Calculated properties

According to transition-state theory on r2SCAN+rVV10, the reaction SiMe2Cl2 → SiC2H6* + Cl* + Cl* (in which further bonds part too; SiMe2Cl2 = dichlorodimethylsilane) on W(110) (clean surface) (at a gas pressure of 10 Pa, in a 1.13 nm² simulation cell) (remark: this method missed its lab check on sticking probabilities) has an Arrhenius activation energy for reaction from the adsorbed state (250 °C) of 0.38 eV, a log10 A (s⁻¹), reaction from the adsorbed state, 250 °C of 12.1, a log10[k(250 °C)/s⁻¹] for the adsorbed precursor state reacting of 8.4 and a log10 of the reactive uptake coefficient at 250 °C of -0.8. According to transition-state theory on rev-vdW-DF2//r2SCAN+rVV10, the reaction O-H* + Ti(NMe2)4 → O-Ti(NMe2)3* + HNMe2 (Ti(NMe2)4 = tetrakis(dimethylamido)titanium) at a full inhibitor layer of bis(dimethylamino)dimethylsilane (bound by SiMe2(NMe2)2 + H* → SiC4H12N* + C2H7N; 2.1 per nm²) on amorphous SiO2 with 4.1 OH per 100 Å² of surface (at a gas pressure of 10 Pa, in a 1.45 nm² simulation cell) (remark: not checked against measurements; an unconfirmed saddle; one patch of a glass that a learned potential made; the slab has a lower form; with estimated vibrations) has an Arrhenius activation energy for reaction from the adsorbed state (250 °C) of 0.64 eV, a log10[k(250 °C)/s⁻¹] for the adsorbed precursor state reacting of 5.1, a log k_b (base 10, backward reaction, s⁻¹) at 250 °C of 11.8 and a log10 of the reactive uptake coefficient at 250 °C of -8.7. At the transition-state theory on rev-vdW-DF2//r2SCAN+rVV10 level, the reaction Mo(MeCp)(CO)2(NO) → Mo(MeCp)(CO)(NO)* + CO (Mo(MeCp)(CO)2(NO) = dicarbonyl(methylcyclopentadienyl)(nitrosyl)molybdenum) on a-Si3N4 with 4.3 NH2/nm² and 4.3 NH/nm² (at a gas pressure of 10 Pa, in a 1.16 nm² simulation cell) (remark: this method missed its lab check on sticking probabilities; its edge-sharing tetrahedra may be unusually reactive; one patch of a glass that a learned potential made; the slab has a lower form) shows an Arrhenius activation energy for reaction from the adsorbed state (250 °C) of 1.27 eV, a log10[k(250 °C)/s⁻¹] for the adsorbed precursor state reacting of 0.3, a log k_b (base 10, backward reaction, s⁻¹) at 250 °C of 7.4 and a log10 of the reactive uptake coefficient at 250 °C of -11.5. At the transition-state theory on ωB97M-V//r2SCAN+rVV10 level, the reaction Hf(NEtMe)4 → Hf(NEtMe)3* + NEtMe* (Hf(NEtMe)4 = tetrakis(ethylmethylamido)hafnium) on HfO2 (amorphous, bare surface) (at a gas pressure of 10 Pa, in a 1.19 nm² simulation cell) (remark: r2SCAN+rVV10 missed its lab check on sticking probabilities; crowded by its periodic images; one patch of a glass that a learned potential made; the adsorbed molecule has a nearly broken bond) shows an Arrhenius activation energy for reaction from the adsorbed state (250 °C) of 0.38 eV and a log10[k(250 °C)/s⁻¹] for the adsorbed precursor state reacting of 8.4. According to transition-state theory on rev-vdW-DF2//r2SCAN+rVV10, the reaction HfCp(NMe2)3 → C11H22HfN3* + H* (by C-H scission; HfCp(NMe2)3 = (cyclopentadienyl)tris(dimethylamido)hafnium) at a full inhibitor layer of trichloro(propyl)silane (bound by Si(nPr)Cl3 → SiC3H7Cl* + 2 Cl*; 1.3 per nm²) on Ru(0001) (clean surface) (at a gas pressure of 10 Pa, in a 1.57 nm² simulation cell) (remark: not checked against measurements; the inhibitors move aside, over an unknown barrier; with estimated vibrations) has an Arrhenius activation energy for reaction from the adsorbed state (250 °C) of 1.19 eV, a log10[k(250 °C)/s⁻¹] for the adsorbed precursor state reacting of 1.6, a log k_b (base 10, backward reaction, s⁻¹) at 250 °C of 7.9 and a log10 of the reactive uptake coefficient at 250 °C of 0.0. According to transition-state theory on r2SCAN+rVV10, the reaction Ru(EtCp)(dmpd) → Ru(dmpd)* + EtCp* (Ru(EtCp)(dmpd) = (2,4-dimethylpentadienyl)(ethylcyclopentadienyl)ruthenium) at a full inhibitor layer of trimethoxy(propyl)silane (bound by Si(nPr)(OMe)3 → SiC5H13O2* + CH3O*; 1.7 per nm²) on TiN (100), bare (at a gas pressure of 10 Pa, in a 1.78 nm² simulation cell) (remark: not checked against measurements; from a constrained structure, not a true saddle; its electronic state is in doubt; with estimated vibrations) has an Arrhenius activation energy for reaction from the adsorbed state (250 °C) of 3.13 eV, a log10 A (s⁻¹), reaction from the adsorbed state, 250 °C of 13.9, a log10[k(250 °C)/s⁻¹] for the adsorbed precursor state reacting of -16.2 and a log10 of the site-normalised forward rate (s⁻¹) at 250 °C, reverse step neglected of -25.9. According to transition-state theory on HSE06-D3(BJ)//r2SCAN+rVV10, the reaction O-H* + BuCHCH2 → O-(BuCHCH2·H)* (BuCHCH2 = 1-hexene) on amorphous Al2O3 with 7.2 OH per 100 Å² of surface (at a gas pressure of 10 Pa, in a 1.11 nm² simulation cell) (remark: r2SCAN+rVV10 missed its lab check on sticking probabilities; one patch of a glass that a learned potential made; the slab has a lower form) has an Arrhenius activation energy for reaction from the adsorbed state (250 °C) of 1.59 eV, a log10[k(250 °C)/s⁻¹] for the adsorbed precursor state reacting of -4.8, a log k_b (base 10, backward reaction, s⁻¹) at 250 °C of -3.6 and a log10 of the site-normalised forward rate (s⁻¹) at 250 °C, reverse step neglected of -10.1.